Calculated properties

Crystal & Symmetry & Case & Theory & Remark & Result \\
\hline
V2N & P-31m & dissolved Mg, rich limits set by the pure elements or spontaneous vacancies, ignoring other compounds & r²SCAN & this method missed its lab check & equilibrium E$_{a}$ for V-vacancy-assisted diffusion from the ground-state site, V-rich 5.25 eV; equilibrium E$_{a}$ for V-vacancy-assisted diffusion from the ground-state site, N-rich 3.61 eV \\
vanadium nitride & P$\bar{6}$m2 & Sn dissolved, Δμ$_{i}$ ≤ 0 and vacancy E$_{f}$ ≥ 0 as the only bounds on the rich limits, no limits from other compounds & PBEsol on r²SCAN geometries & the same calculation in r2SCAN missed its lab check; this route is in doubt & equilibrium E$_{a}$ for V-vacancy-assisted diffusion from the ground-state site, V-rich 6.96 eV; equilibrium E$_{a}$ for N-vacancy-assisted diffusion from the ground-state site, V-rich 7.25 eV; equilibrium E$_{a}$ for V-vacancy-assisted diffusion from the ground-state site, N-rich 4.20 eV; equilibrium E$_{a}$ for N-vacancy-assisted diffusion from the ground-state site, N-rich 15.52 eV \\